First-principles data

When Br5 Pa1 Rb1 (space group C2/c, #15) is calculated with r2SCAN+rVV10, the largest spin moment within a sphere is 0.96 μB, the mean spin splitting in the top 1 eV of filled states is 0.002 eV, the mean spin splitting in the bottom 1 eV of empty states is 0.006 eV and the best other order less best altermagnet is 0.0 meV per magnetic atom. When Ba1 Co1 Mg30 O32 (space group P4/mmm, #123) is calculated with r2SCAN+U, the mean Bader basin volume (Ba) is 18.1 Å³, the mean Bader basin volume (Mg) is 4.6 Å³, the mean Bader basin volume (Co) is 8.8 Å³ and the mean Bader basin volume (O) is 14.4 Å³.